Simulation summary

Task: estimate the AM05 result for tetragonal CaNi2AlSi in No. 119 (fixed CaNi2AlGa cell).
Answer: N(E) within ~0.2 eV of E_F 0.585 states/eV per atom

Q: What does sX-LDA give for orthorhombic PbSnO2 in No. 59?
A: The strong-absorption onset (α = 10 μm⁻¹) is 0.830 eV, the reflectivity at 589 nm is 19.55 %, the index of refraction n for 589 nm light is 2.390, the k at 589 nm is 0.624, the index of refraction n for 193 nm light is 1.682 and the k at 193 nm is 1.402.

Task: estimate the GGA-PBEsol result for monoclinic BaSrCdLaTe4 in No. 10.
Answer: volume 35 A^3/atom

Q: What does r2SCAN+D3(BJ) give for monoclinic PdAgBr6 in No. 12 ((001) biaxial strain, ε = +0.5%)?
A: The unit cell dimension a is 6.603 Å, the lattice constant b is 10.80 Å, the lattice parameter c is 6.684 Å, the mass density is 5.018 g/cm³, the avg. NN distance r_NN is 2.512 Å and the smallest first-neighbour distance of palladium is 2.492 Å.

Task: estimate the EV93 result for trigonal MnFe in No. 164.
Answer: N(E) within ~0.2 eV of E_F 1.093 states/eV per atom

Q: What does OFR2 give for cubic AlFe2Si in No. 225?
A: The volume is 11 A^3/atom.

Task: estimate the PET-MAD-S 1.6 (machine-learned potential) result for orthorhombic Cu2CoS3 in No. 59 (uniaxial strain ∥ [001]: -0.5%).
Answer: elastic strain energy 0.091 meV per atom and stress along the uniaxial loading direction (positive for tension) -0.226 GPa

Task: estimate the MACE-MPA-0 (machine-learned potential) result for tetragonal Mn7CuN2 in No. 123.
Answer: formation energy from the elements -0.2 eV atom⁻¹

Q: What does r²SCAN give for CdCl3 in C2 (remark: doubtful: it relaxed to a cell whose proportions differ from the given one's by over 8%)?
A: The formation energy from the elements is -0.9 eV atom⁻¹.

Q: What does GGA-PBEsol give for Pt2NiAl3 in I-42d?
A: The reflectivity at 589 nm is 62.00 %, the index of refraction n for 589 nm light is 2.633, the k at 589 nm is 3.810, the index of refraction n for 193 nm light is 1.055 and the k at 193 nm is 1.821.

Task: estimate the HSE result for trigonal Ba2PbMnO6 in No. 164 (120° magnetic spiral).
Answer: magnetic moment 0.0 Bohr magnetons per atom

Task: estimate the bond-order (force field) result for rhombohedral ordered Cd0.5Zn0.5Te in No. 160 ((0001) plane strained biaxially by -3%, remaining dimensions unchanged) (remark: without LO-TO splitting).
Answer: maximum zone-center phonon frequency (no LO-TO splitting) 242 cm^-1

Task: estimate the r²SCAN result for Th3P4-type trihafnium tetranitride (ε = +2.4% along [111], all other strain components zero).
Answer: CBM effective mass 0.41 m0

Q: What does LDA give for tetragonal MoCuAl2 in No. 123 ((100) plane strained biaxially by +2.4%, remaining dimensions unchanged)?
A: The N(E) within ~0.2 eV of E_F is 0.683 states/eV per atom, the mean Fermi speed is 3.121 10⁵ m/s, the elastic strain energy is 16.47 meV per atom and the average of the two in-plane principal stresses (tension taken as positive) is 8.029 GPa.

Q: What does PET-OMAD-S (machine-learned potential) give for trigonal Sc3ZrIn2C2 in No. 164 (remark: without LO-TO splitting)?
A: The maximum zone-center phonon frequency (no LO-TO splitting) is 517 cm^-1.

Task: estimate the r2SCAN+D3(BJ) result for orthorhombic InB3N3P in No. 44.
Answer: volume 14 A^3/atom

Q: What does HSE give for rhombohedral BaTa2As2O11 in No. 166?
A: The calculated energy band gap is 4.3 eV.

Task: estimate the GGA-PBEsol result for tetragonal ZrPd2Co in No. 123.
Answer: formation energy from the elements -0.6 eV atom⁻¹

Task: estimate the LDA result for tetragonal Co4PtAl5 in No. 123 ((001) biaxial strain, ε = +1.6%).
Answer: N(E) within ~0.2 eV of E_F 0.502 states/eV per atom

Q: What does r2SCAN+D3(BJ) give for monoclinic SbAs5S3Se6 in No. 8 (uniaxial strain ∥ [100]: -3%)?
A: The calculated energy band gap is 0.6 eV.

Task: estimate the GGA-PBEsol result for Ag4AlGaB2S8 in C2.
Answer: CBM effective mass 0.21 m0

Task: estimate the r²SCAN result for monoclinic CdSbO2Cl in No. 12 (remark: doubtful: the cell is unstable against strain in DFT).
Answer: incompressibility 35 GPa

Task: estimate the vdW-DF2 result for SrPdSb2O6 in R3.
Answer: calculated energy band gap 0.6 eV

Task: estimate the r²SCAN result for rhombohedral SnSi8C in No. 160.
Answer: formation energy from the elements 0.3 eV atom⁻¹

Q: What does PET-OMat-S (machine-learned potential) give for cubic TiB12 in No. 225?
A: The longitudinal wave speed c_L in a polycrystal is 12.44 km/s, the v_t (polycrystal) is 7.901 km/s and the Θ_D (elastic) is 1314 K.

Task: estimate the PET-OMat-S (machine-learned potential) result for hexagonal SmCo3B2 in No. 191 (ε = -3.6% along [0001], all other strain components zero).
Answer: elastic strain energy 12.18 meV per atom and stress along the uniaxial loading direction (positive for tension) -10.19 GPa

Task: estimate the HSE result for orthorhombic Nb4Co3Ni in No. 38.
Answer: volume 14 A^3/atom

Q: What does r2SCAN+D3(BJ) give for Zr2Pt2Se7Te in P3m1 (+1.2% shear strain between [1-100] and [11-20])?
A: The avg. NN distance r_NN is 2.617 Å, the smallest first-neighbour distance of tellurium is 2.610 Å and the longest Te bond length in the first coordination shell is 2.616 Å.

Q: What does EAM (force field) give for orthorhombic TaTiCo2 in No. 47 (ordered P4/mmm structure)?
A: The energy per atom referenced to the Pmmm atomic arrangement is 12.13 meV per atom.

Q: What does rVV10 give for triclinic C12H16Cl2CuN4O2 in No. 2?
A: The largest on-site spin moment is 0.538 Bohr magnetons.

Q: What does HSE give for tetragonal Ta3Co2 in No. 139 (remark: doubtful: it includes the strain energy of another functional's geometry)?
A: The formation energy from the elements is 0.2 eV atom⁻¹.

Q: What does HSE give for Co4Al3Si in R3 (+1.8% shear strain between [1-100] and [0001])?
A: The calculated energy band gap is 0.0 eV.